| crystal | space group | system | theory | out-of-plane strain ε_⊥ for the (0001) orientation [%] |
|---|---|---|---|---|
| trigonal LaLuO6Y2 | P3m1, no. 156 | -0.75% biaxial strain in the (0001) plane | DFT-PBE | 0.856 |